Sc$_4$SnC$_2$Se [P-6m2, #187] by LDA → mean atomic volume 16.5 Å^3/atom
CuSnBi [P6$_3$mc, #186], at a pressure of 1 GPa by r2SCAN-L → mean atomic volume 24.7 Å^3/atom
YInGe$_2$O$_7$ [C2, #5] by HSE → mean atomic volume 13.4 Å^3/atom
Nb3Ir2NiZnAl2 [Amm2] by HSE12s → mean atomic volume 14.9 Å^3/atom